DFT results

Cd₄BeS₅ (I-4), +2.25% biaxial strain in the (001) plane, other dimensions held; HSE06 hybrid DFT; computed band gap: 2.44 eV
In4Ga2Se5S (P3m1), at 6 GPa; DFT-LDA; computed band gap: 0.43 eV